Calculated properties

At the ensemble Monte Carlo (on r2SCAN's valleys corrected by HSE06) level, SrSnO2 (Pmmn) (remark: with the atoms held under strain) shows an electron mobility along the field by Monte Carlo of 69 cm²/(V s), a mean energy of electrons at 300 kV/cm of 0.075 eV, a mean velocity of electrons over their first 50 nm at 300 kV/cm of 1.177 10⁷ cm/s and a drift velocity of electrons at 300 kV/cm of 1.20 10⁷ cm/s.

According to ensemble Monte Carlo (on r2SCAN's valleys corrected by HSE06, with an input set by hand), Ca2ZrO4 (Pbam) (bands: hse06, direction: fastest, kelvin: 300, field: 300, length: 50, mass: 1.0) (remark: with an input chosen by hand) has an electron mobility along the field by Monte Carlo of 15 cm²/(V s).

According to ensemble Monte Carlo (on r2SCAN's valleys corrected by HSE06), Zn3BeS4 (I-42m) (bands: hse06, direction: fastest, kelvin: 300, field: 100, length: 50) has an electron mobility along the field by Monte Carlo of 400 cm²/(V s).

At the ensemble Monte Carlo (on r2SCAN's valleys corrected by HSE06, with an input set by hand) level, stannite copper zinc germanium sulfide (I-42m) (bands: hse06, direction: fastest, kelvin: 300, field: 100, length: 50, height: 0.67) (remark: with an input chosen by hand) shows an electron mobility along the field by Monte Carlo of 830 cm²/(V s).

At the ensemble Monte Carlo (on r2SCAN's valleys corrected by HSE06) level, tristrontium aluminate (Sr3Al2O6) (I4/mmm) shows an electron mobility along the field by Monte Carlo of 63 cm²/(V s), a mean energy of electrons at 20 kV/cm of 0.042 eV, a mean velocity of electrons over their first 50 nm at 20 kV/cm of 0.11 10⁷ cm/s and a drift velocity of electrons at 20 kV/cm of 0.119 10⁷ cm/s.

At the ensemble Monte Carlo (on r2SCAN's valleys corrected by HSE06, with an input set by hand) level, Ca2AgGaTe4 (I-42m) (bands: hse06, direction: fastest, kelvin: 300, field: 20, length: 50, mass: 0.35) (remark: with an input chosen by hand, with the atoms held under strain) shows an electron mobility along the field by Monte Carlo of 140 cm²/(V s).

According to ensemble Monte Carlo (on r2SCAN's valleys corrected by HSE06, with an input set by hand), Ba2ZnAs2 (Ibam) (bands: hse06, direction: fastest, kelvin: 300, field: 100, length: 50, screening: 0.025) (remark: with an input chosen by hand) has an electron mobility along the field by Monte Carlo of 99 cm²/(V s).

According to ensemble Monte Carlo (on r2SCAN's valleys corrected by HSE06, with an input set by hand), ThCu2P2 (P-3m1) (bands: hse06, direction: fastest, kelvin: 300, field: 100, length: 50, screening: 0.04) (remark: with an input chosen by hand) has an electron mobility along the field by Monte Carlo of 740 cm²/(V s).

According to ensemble Monte Carlo (on r2SCAN's valleys corrected by HSE06, with an input set by hand), LaAgZnAs2 (P3m1) (bands: hse06, direction: fastest, kelvin: 300, field: 100, length: 50, mass: 0.4) (remark: with an input chosen by hand, with imaginary phonons left out, with the atoms held under strain) has an electron mobility along the field by Monte Carlo of 180 cm²/(V s).

According to ensemble Monte Carlo (on r2SCAN's valleys corrected by HSE06), YAlSe3 (R3m) (bands: hse06, direction: fastest, kelvin: 300, field: 100, length: 50) has an electron mobility along the field by Monte Carlo of 360 cm²/(V s).

According to ensemble Monte Carlo (on r2SCAN's valleys corrected by HSE06, with an input set by hand), Ga2GeS (I-42d) (bands: hse06, direction: fastest, kelvin: 300, field: 100, length: 50, height: 0.19) (remark: with an input chosen by hand) has an electron mobility along the field by Monte Carlo of 3300 cm²/(V s).

According to ensemble Monte Carlo (on r2SCAN's valleys corrected by HSE06), CaAl2O4 (P21/m) has an electron mobility along the field by Monte Carlo of 20 cm²/(V s), a mean energy of electrons at 300 kV/cm of 0.048 eV, a mean velocity of electrons over their first 50 nm at 300 kV/cm of 0.407 10⁷ cm/s and a drift velocity of electrons at 300 kV/cm of 0.41 10⁷ cm/s.

According to ensemble Monte Carlo (on r2SCAN's valleys corrected by HSE06), AgZn2BO4 (I-42m) has an electron mobility along the field by Monte Carlo of 200 cm²/(V s), a mean energy of electrons at 100 kV/cm of 0.059 eV, a mean velocity of electrons over their first 50 nm at 100 kV/cm of 1.04 10⁷ cm/s and a drift velocity of electrons at 100 kV/cm of 1.11 10⁷ cm/s.

According to ensemble Monte Carlo (on r2SCAN's valleys corrected by HSE06), Ba2SrMoO6 (P2_1/c) (bands: hse06, direction: fastest, kelvin: 300, field: 100, length: 50) (remark: with couplings borrowed from higher states) has an electron mobility along the field by Monte Carlo of 36 cm²/(V s).

At the ensemble Monte Carlo (on r2SCAN's valleys corrected by HSE06) level, KCuZrSe3 (Cmcm) (remark: with imaginary phonons left out, with couplings borrowed from higher states) shows an electron mobility along the field by Monte Carlo of 42 cm²/(V s), a mean energy of electrons at 100 kV/cm of 0.051 eV, a mean velocity of electrons over their first 50 nm at 100 kV/cm of 0.40 10⁷ cm/s and a drift velocity of electrons at 100 kV/cm of 0.41 10⁷ cm/s.

At the Monte Carlo on r2SCAN's valleys level, Zn2GeSe4 (I-42m) (bands: r2scan, direction: fastest, kelvin: 300, field: 100, length: 50) shows an electron mobility along the field by Monte Carlo of 200 cm²/(V s).